{"formula": "Ca2CdZnTe4", "sg": "I-4", "xc": "r²SCAN", "computed band gap [eV]": 2.5}